Relaxed structures from a DFT study of interstitial O at the 1/2⟨111⟩ edge dislocation in W (Im-3m)

They can include metastable forms and reference structures, such as a clean host or a free molecule. Learned potentials proposed many of the starting structures, and made any amorphous part.

The defect in the dipole's cell (OW609), relaxed in PBEsol with the first 427 atoms held:
610
Lattice="39.8148 0 0 0.4843 31.2347 -2.5757 0 0 7.7272" pbc="T T T"
W 19.298 15.622 -1.289
W 0.711 15.689 -1.291
W 3.355 15.82 -1.294
W 16.659 15.759 -1.286
W 6.01 15.929 -1.294
W 14.012 15.882 -1.284
W 8.679 15.984 -1.291
W 11.351 15.967 -1.287
W 0.592 20.234 -1.29
W 3.272 20.339 -1.292
W 16.762 20.297 -1.286
W 5.967 20.417 -1.292
W 11.377 20.444 -1.288
W 14.076 20.389 -1.286
W 8.672 20.455 -1.29
W 0.388 24.712 -1.285
W 3.152 24.807 -1.289
W 16.925 24.777 -1.291
W 5.909 24.88 -1.291
W 8.663 24.918 -1.29
W 11.415 24.911 -1.289
W 14.168 24.861 -1.289
W 40.011 29.091 -1.287
W 3.028 29.21 -1.289
W 17.08 29.177 -1.29
W 5.849 29.31 -1.29
W 14.257 29.289 -1.29
W 8.653 29.368 -1.291
W 11.45 29.361 -1.29
W 5.374 9.097 -0.057
W 7.901 9.272 -0.063
W 0.574 0.068 -0.001
W 17.627 0.074 -0.002
W 3.426 0.197 -0.001
W 14.772 0.211 -0.003
W 6.273 0.311 -0.003
W 11.928 0.324 0
W 9.102 0.365 -0.002
W 31.789 4.123 0.001
W 23.455 4.192 0
W 34.573 4.195 0
W 20.657 4.295 0.002
W 37.372 4.295 -0.003
W 0.37 4.408 -0.006
W 17.84 4.415 0.005
W 3.21 4.536 -0.01
W 14.991 4.553 0.006
W 6.105 4.687 -0.01
W 12.079 4.715 -0.001
W 9.093 4.819 0
W 23.569 8.638 -0.002
W 26.292 8.576 -0.002
W 29.019 8.553 -0.001
W 31.748 8.574 0.001
W 34.474 8.634 0.002
W 20.855 8.729 0.001
W 37.193 8.722 -0.002
W 18.154 8.838 0.008
W 39.901 8.827 -0.008
W 2.76 8.949 -0.023
W 15.489 8.968 0.026
W 10.375 9.293 0.041
W 29.024 13.022 -0.001
W 31.713 13.048 0.002
W 23.664 13.137 -0.005
W 26.338 13.055 -0.004
W 34.39 13.124 0.003
W 37.052 13.234 0.002
W 21.007 13.252 -0.003
W 18.364 13.384 -0.001
W 39.701 13.363 0
W 2.523 13.502 -0.004
W 15.731 13.528 0.002
W 5.157 13.643 -0.005
W 7.801 13.742 -0.004
W 13.098 13.666 0.002
W 10.452 13.753 0
W 18.472 17.949 0.001
W 39.592 17.923 -0.003
W 2.43 18.047 -0.005
W 5.097 18.148 -0.005
W 15.82 18.071 0.002
W 7.779 18.21 -0.003
W 10.468 18.217 0
W 13.151 18.166 0.002
W 2.308 22.552 -0.002
W 5.031 22.632 -0.004
W 15.933 22.578 -0.001
W 7.758 22.681 -0.003
W 10.486 22.687 -0.001
W 13.212 22.651 0
W 2.158 26.983 0
W 16.072 27.02 -0.002
W 4.952 27.076 -0.002
W 7.733 27.134 -0.003
W 10.508 27.145 -0.002
W 13.285 27.104 -0.001
W 38.972 31.217 -0.001
W 12.895 9.13 0.063
W 7.845 6.914 1.249
W 36.509 2.071 1.286
W 19.623 2.152 1.289
W 39.346 2.193 1.285
W 2.385 2.325 1.284
W 16.77 2.29 1.288
W 13.895 2.44 1.286
W 5.261 2.468 1.286
W 8.141 2.579 1.282
W 11.014 2.568 1.288
W 28.098 6.325 1.287
W 30.85 6.332 1.288
W 22.591 6.436 1.289
W 25.346 6.362 1.287
W 33.605 6.383 1.288
W 19.829 6.534 1.292
W 36.365 6.465 1.286
W 17.058 6.646 1.3
W 39.13 6.564 1.281
W 2.091 6.674 1.271
W 4.908 6.789 1.259
W 14.248 6.765 1.31
W 11.331 6.902 1.325
W 25.418 10.831 1.284
W 28.12 10.79 1.286
W 30.826 10.796 1.288
W 33.528 10.847 1.29
W 22.728 10.913 1.284
W 36.219 10.936 1.29
W 20.054 11.022 1.287
W 38.894 11.047 1.287
W 17.401 11.149 1.293
W 1.731 11.175 1.279
W 4.355 11.326 1.27
W 14.775 11.3 1.302
W 6.958 11.479 1.267
W 9.565 11.543 1.288
W 12.173 11.461 1.306
W 22.818 15.442 1.283
W 36.124 15.464 1.291
W 20.178 15.576 1.285
W 38.766 15.598 1.287
W 1.592 15.734 1.284
W 17.539 15.714 1.289
W 14.896 15.844 1.292
W 4.239 15.86 1.281
W 12.24 15.945 1.29
W 6.899 15.955 1.283
W 9.57 15.986 1.287
W 1.483 20.271 1.284
W 17.653 20.261 1.288
W 4.169 20.369 1.283
W 6.868 20.435 1.285
W 12.278 20.431 1.289
W 14.973 20.361 1.29
W 9.574 20.457 1.287
W 1.309 24.746 1.289
W 17.845 24.745 1.283
W 4.072 24.835 1.286
W 15.086 24.836 1.286
W 6.828 24.898 1.285
W 9.58 24.921 1.286
W 12.332 24.899 1.287
W 1.141 29.131 1.288
W 18.025 29.135 1.285
W 3.97 29.246 1.286
W 6.786 29.336 1.285
W 12.383 29.343 1.285
W 15.196 29.255 1.286
W 9.586 29.374 1.285
W 3.644 8.994 2.544
W 6.228 9.16 2.504
W 8.746 9.3 2.54
W 18.579 0.028 2.575
W 1.525 0.112 2.575
W 4.377 0.238 2.574
W 15.724 0.166 2.573
W 7.218 0.338 2.571
W 12.874 0.291 2.574
W 10.042 0.362 2.574
W 32.716 4.143 2.576
W 24.384 4.164 2.575
W 35.505 4.226 2.575
W 21.591 4.258 2.577
W 38.308 4.331 2.572
W 1.313 4.449 2.568
W 18.781 4.373 2.579
W 15.946 4.505 2.583
W 4.167 4.583 2.566
W 7.089 4.737 2.574
W 13.058 4.661 2.581
W 10.076 4.81 2.566
W 24.476 8.614 2.573
W 27.2 8.563 2.574
W 29.928 8.555 2.576
W 32.656 8.59 2.577
W 21.758 8.696 2.575
W 35.381 8.661 2.577
W 19.052 8.8 2.581
W 38.098 8.755 2.572
W 0.982 8.865 2.564
W 16.375 8.921 2.593
W 13.754 9.07 2.625
W 11.222 9.255 2.642
W 27.232 13.038 2.573
W 29.921 13.024 2.576
W 24.554 13.105 2.571
W 32.607 13.068 2.578
W 21.891 13.211 2.572
W 35.28 13.158 2.579
W 19.244 13.339 2.574
W 37.936 13.276 2.577
W 0.766 13.408 2.574
W 16.608 13.479 2.577
W 3.401 13.55 2.571
W 13.976 13.623 2.578
W 6.037 13.683 2.571
W 11.336 13.732 2.577
W 8.685 13.758 2.573
W 37.831 17.834 2.575
W 19.353 17.905 2.576
W 0.66 17.966 2.572
W 16.705 18.033 2.577
W 3.317 18.084 2.57
W 14.043 18.138 2.578
W 5.99 18.174 2.571
W 8.675 18.219 2.573
W 11.364 18.205 2.576
W 0.498 22.487 2.577
W 16.838 22.548 2.574
W 3.215 22.581 2.572
W 14.12 22.63 2.576
W 5.939 22.653 2.572
W 8.667 22.688 2.573
W 11.395 22.68 2.575
W 40.102 26.911 2.577
W 3.09 27.016 2.574
W 17.005 26.986 2.572
W 5.88 27.1 2.573
W 8.658 27.144 2.573
W 11.433 27.137 2.574
W 14.212 27.08 2.574
W 20.015 31.216 2.575
W 3.022 6.712 3.841
W 5.87 6.835 3.829
W 5.223 11.382 3.842
W 7.826 11.514 3.846
W 20.57 2.109 3.864
W 37.454 2.111 3.861
W 0.48 2.236 3.86
W 17.724 2.243 3.864
W 3.342 2.372 3.86
W 14.856 2.39 3.862
W 6.223 2.512 3.862
W 11.973 2.532 3.86
W 9.099 2.584 3.859
W 26.263 6.345 3.862
W 29.015 6.322 3.863
W 31.768 6.345 3.864
W 23.51 6.408 3.863
W 34.524 6.407 3.863
W 20.75 6.499 3.866
W 37.286 6.497 3.86
W 0.238 6.599 3.854
W 17.984 6.607 3.872
W 15.193 6.724 3.884
W 8.96 6.919 3.85
W 12.319 6.864 3.899
W 26.318 10.813 3.861
W 29.022 10.786 3.862
W 31.728 10.808 3.864
W 23.624 10.882 3.859
W 34.427 10.874 3.866
W 20.943 10.983 3.861
W 37.113 10.971 3.865
W 18.283 11.105 3.866
W 39.78 11.088 3.86
W 2.609 11.222 3.852
W 15.648 11.246 3.874
W 13.041 11.413 3.883
W 10.437 11.53 3.874
W 21.058 15.53 3.86
W 37.005 15.508 3.865
W 39.646 15.643 3.862
W 18.419 15.668 3.863
W 2.473 15.778 3.858
W 15.778 15.802 3.867
W 5.124 15.897 3.857
W 13.127 15.916 3.867
W 7.788 15.974 3.86
W 10.46 15.981 3.864
W 18.542 20.222 3.863
W 39.518 20.195 3.863
W 2.377 20.306 3.859
W 15.868 20.331 3.865
W 5.068 20.395 3.859
W 7.77 20.447 3.861
W 13.178 20.412 3.865
W 10.476 20.453 3.863
W 2.231 24.778 3.863
W 16.005 24.808 3.861
W 4.99 24.859 3.861
W 7.746 24.911 3.861
W 10.498 24.919 3.862
W 13.25 24.882 3.862
W 39.063 29.049 3.864
W 18.971 29.092 3.86
W 2.086 29.171 3.863
W 16.137 29.217 3.861
W 4.91 29.28 3.861
W 13.319 29.319 3.861
W 7.72 29.356 3.861
W 10.518 29.371 3.861
W 16.676 0.12 5.149
W 5.325 0.277 5.149
W 13.822 0.253 5.149
W 8.161 0.356 5.148
W 36.438 4.259 5.149
W 39.246 4.369 5.146
W 2.259 4.491 5.142
W 5.133 4.634 5.141
W 11.078 4.768 5.137
W 25.384 8.593 5.149
W 39.001 8.79 5.146
W 1.873 8.905 5.135
W 4.513 9.043 5.108
W 7.064 9.223 5.073
W 28.128 13.027 5.149
W 25.445 13.078 5.147
W 22.777 13.173 5.147
W 20.125 13.295 5.148
W 1.645 13.455 5.149
W 4.278 13.598 5.146
W 6.918 13.717 5.147
W 38.711 17.879 5.149
W 1.544 18.008 5.147
W 4.206 18.118 5.146
W 6.884 18.195 5.147
W 17.742 22.515 5.148
W 4.122 22.608 5.147
W 6.848 22.669 5.148
W 17.939 26.949 5.147
W 6.806 27.119 5.148
W 9.583 27.148 5.149
W 15.141 27.052 5.149
W 39.438 0.025 5.15
W 2.475 0.155 5.151
W 10.984 0.347 5.151
W 25.311 4.14 5.151
W 22.524 4.224 5.152
W 33.644 4.167 5.151
W 19.72 4.334 5.154
W 16.896 4.459 5.158
W 14.028 4.606 5.156
W 8.095 4.783 5.159
W 28.11 8.556 5.15
W 30.838 8.562 5.152
W 33.565 8.611 5.153
W 22.663 8.666 5.15
W 36.287 8.69 5.151
W 19.952 8.763 5.154
W 17.263 8.878 5.163
W 14.616 9.017 5.187
W 12.057 9.2 5.225
W 9.556 9.3 5.156
W 30.817 13.033 5.152
W 33.499 13.094 5.154
W 36.167 13.195 5.154
W 38.819 13.319 5.152
W 17.486 13.431 5.151
W 14.854 13.577 5.154
W 12.218 13.703 5.154
W 9.568 13.762 5.15
W 20.233 17.86 5.15
W 17.589 17.992 5.153
W 14.932 18.106 5.154
W 9.572 18.221 5.15
W 12.259 18.189 5.153
W 1.403 22.52 5.151
W 15.027 22.606 5.151
W 9.577 22.69 5.15
W 12.304 22.668 5.151
W 1.223 26.947 5.152
W 4.022 27.047 5.15
W 12.358 27.123 5.15
W 38.021 31.173 5.15
W 35.567 2.032 6.438
W 21.515 2.067 6.44
W 18.675 2.197 6.44
W 38.399 2.151 6.436
W 1.431 2.28 6.436
W 15.814 2.339 6.439
W 4.301 2.42 6.437
W 12.933 2.49 6.436
W 7.182 2.55 6.436
W 10.057 2.582 6.439
W 27.181 6.332 6.438
W 29.933 6.325 6.439
W 24.428 6.383 6.439
W 32.686 6.362 6.44
W 35.444 6.435 6.438
W 21.671 6.467 6.441
W 38.208 6.53 6.435
W 1.163 6.636 6.426
W 18.907 6.569 6.446
W 3.961 6.749 6.413
W 6.849 6.882 6.393
W 27.219 10.799 6.437
W 29.924 10.788 6.439
W 32.629 10.825 6.441
W 21.835 10.947 6.436
W 24.52 10.855 6.435
W 35.324 10.903 6.442
W 38.005 11.008 6.439
W 0.849 11.131 6.433
W 19.167 11.063 6.44
W 16.523 11.196 6.447
W 3.483 11.273 6.424
W 6.089 11.435 6.417
W 8.694 11.537 6.429
W 35.241 15.422 6.443
W 21.938 15.485 6.435
W 37.886 15.553 6.44
W 16.128 6.685 6.456
W 13.293 6.811 6.466
W 10.273 6.922 6.451
W 13.906 11.357 6.457
W 11.304 11.501 6.455
W 27.292 19.742 -1.305
W 29.906 19.696 -1.279
W 32.514 19.799 -1.271
W 24.687 19.884 -1.304
W 22.07 20.046 -1.296
W 35.118 19.969 -1.278
W 37.75 20.11 -1.285
W 19.428 20.18 -1.289
W 28.3 24.323 -1.258
W 25.266 24.431 -1.314
W 34.66 24.494 -1.262
W 22.451 24.558 -1.303
W 37.443 24.606 -1.28
W 19.684 24.675 -1.296
W 28.54 28.654 -1.289
W 31.425 28.698 -1.291
W 25.655 28.759 -1.283
W 34.303 28.828 -1.288
W 22.773 28.912 -1.289
W 19.917 29.049 -1.291
W 37.169 28.966 -1.286
W 31.805 24.356 -1.244
W 26.536 22.044 -0.065
W 26.238 4.121 -0.001
W 29.013 4.095 0
W 26.376 17.535 -0.006
W 29.029 17.476 -0.001
W 31.682 17.519 0.001
W 34.321 17.642 0.004
W 23.741 17.666 -0.004
W 21.11 17.812 -0.001
W 36.953 17.786 0
W 29.045 21.943 -0.013
W 23.972 22.221 -0.031
W 34.092 22.199 0.033
W 36.729 22.336 0.012
W 21.327 22.365 -0.011
W 18.642 22.48 -0.004
W 39.414 22.45 0.003
W 27.492 26.468 0.029
W 30.515 26.458 -0.012
W 24.546 26.649 -0.009
W 33.484 26.615 0.006
W 21.691 26.788 -0.008
W 36.349 26.755 0.008
W 18.873 26.911 -0.005
W 39.167 26.874 0.003
W 27.61 30.896 0
W 30.437 30.888 0
W 24.768 30.995 0
W 33.271 30.969 0
W 21.917 31.127 0.001
W 36.121 31.09 -0.002
W 31.542 22.011 0.058
W 26.191 24.361 1.241
W 25.277 1.925 1.288
W 28.078 1.873 1.287
W 30.875 1.887 1.288
W 22.457 2.029 1.288
W 33.684 1.963 1.288
W 25.468 15.325 1.282
W 28.135 15.259 1.285
W 30.808 15.266 1.29
W 33.474 15.343 1.292
W 28.154 19.695 1.269
W 30.772 19.719 1.301
W 25.551 19.826 1.269
W 33.377 19.859 1.304
W 22.944 19.997 1.279
W 35.991 20.019 1.295
W 20.311 20.138 1.285
W 38.633 20.152 1.289
W 29.847 24.243 1.252
W 32.761 24.408 1.323
W 23.384 24.52 1.266
W 35.594 24.53 1.304
W 20.604 24.637 1.278
W 38.363 24.643 1.295
W 26.604 28.723 1.287
W 29.492 28.662 1.288
W 32.379 28.734 1.284
W 23.73 28.861 1.287
W 35.26 28.877 1.288
W 20.866 29.005 1.285
W 38.118 29.009 1.29
W 27.368 21.961 2.521
W 24.837 22.174 2.537
W 27.163 4.107 2.575
W 29.937 4.099 2.576
W 27.259 17.505 2.572
W 29.913 17.476 2.577
W 24.619 17.619 2.572
W 32.562 17.556 2.578
W 35.198 17.691 2.579
W 21.987 17.764 2.573
W 29.86 21.85 2.59
W 32.369 22.084 2.63
W 34.959 22.248 2.601
W 22.214 22.32 2.559
W 19.54 22.443 2.57
W 37.619 22.375 2.584
W 28.422 26.498 2.551
W 31.555 26.522 2.577
W 25.513 26.586 2.576
W 22.635 26.746 2.566
W 34.449 26.667 2.583
W 37.29 26.797 2.581
W 19.81 26.873 2.57
W 28.552 30.882 2.576
W 31.378 30.904 2.578
W 25.719 30.956 2.577
W 34.22 31.006 2.575
W 22.869 31.081 2.578
W 37.072 31.133 2.574
O 29.049 24.621 3.09
W 26.422 19.781 3.844
W 24.298 24.475 3.847
W 21.525 24.599 3.848
W 26.212 1.901 3.864
W 29.01 1.87 3.863
W 31.809 1.907 3.865
W 23.399 1.992 3.864
W 34.625 1.998 3.864
W 26.355 15.296 3.859
W 29.026 15.253 3.863
W 31.698 15.285 3.867
W 23.7 15.399 3.858
W 34.358 15.381 3.868
W 29.03 19.677 3.869
W 31.647 19.749 3.885
W 23.818 19.943 3.851
W 34.245 19.918 3.876
W 21.193 20.093 3.858
W 36.868 20.066 3.869
W 30.911 24.248 3.944
W 27.117 24.304 3.873
W 33.736 24.452 3.889
W 36.52 24.57 3.877
W 18.763 24.71 3.858
W 39.284 24.678 3.867
W 27.572 28.688 3.865
W 30.457 28.652 3.866
W 24.692 28.808 3.864
W 33.342 28.781 3.864
W 36.216 28.923 3.865
W 21.819 28.959 3.862
W 28.142 17.485 5.15
W 25.497 17.575 5.148
W 22.864 17.715 5.147
W 28.217 21.948 5.107
W 25.692 22.11 5.101
W 23.097 22.273 5.13
W 20.436 22.404 5.143
W 23.588 26.699 5.145
W 20.749 26.831 5.145
W 35.17 31.048 5.15
W 28.088 4.098 5.151
W 30.862 4.109 5.152
W 30.797 17.492 5.154
W 33.443 17.596 5.154
W 36.075 17.739 5.153
W 30.697 21.953 5.199
W 33.228 22.147 5.197
W 35.843 22.294 5.168
W 38.515 22.413 5.157
W 29.514 26.442 5.196
W 26.499 26.529 5.16
W 32.513 26.56 5.16
W 35.401 26.715 5.161
W 38.23 26.836 5.156
W 26.665 30.925 5.156
W 29.493 30.876 5.152
W 32.323 30.931 5.15
W 23.82 31.037 5.154
W 20.965 31.172 5.152
W 27.145 1.884 6.44
W 29.942 1.874 6.439
W 32.746 1.934 6.439
W 24.338 1.958 6.439
W 27.245 15.275 6.437
W 29.917 15.254 6.44
W 32.586 15.312 6.444
W 24.583 15.36 6.433
